NaBa2MnH6 [Fm-3m] was studied in DFT (r2SCAN) (remark: the magnetic order is undecided), where its net magnetic moment μ equals 0.4 μB per atom.
Within Boltzmann equation in PET-MAD, on a structure that the potential relaxed and DFT didn't, AgPaO3 [No. 167] (temperature: 300) is found to have a mean LTC at 300 K (phonon Boltzmann equation, machine-learned force field) of 4.01 W m⁻¹ K⁻¹, a MLIP-BTE lattice thermal conductivity κL in the best-conducting direction at 300 K of 4.26 W m⁻¹ K⁻¹, a LTC in the most thermally resistive direction at 300 K from the phonon Boltzmann equation with MLIP force constants of 3.89 W m⁻¹ K⁻¹, a ratio of κL along the most conductive direction to that along the least conductive at 300 K (Boltzmann transport, ML interatomic potential) of 1.10, an isotropic average of κl at 300 K in the absence of isotopic disorder (MLFF-based Boltzmann transport calculation) of 4.02 W m⁻¹ K⁻¹ and an average phonon linewidth-to-frequency ratio at 300 K from the Boltzmann transport equation with a machine-learned interatomic potential of 2.8 %.